First-principles data

InGa5Se6 (space group Cm) by r²SCAN+D3(BJ) → mean bond length at the Ga site for 4-fold coordination 2.463 Å, mean bond length at the In site for 4-fold coordination 2.640 Å
pyrite-type MgSe₂ by M08-HX → theoretical direct gap Eg,dir 4.970 eV